Computed values

* NaMnCu2F7 [C2/c]: PBE+U net magnetic moment 0.00 μB per atom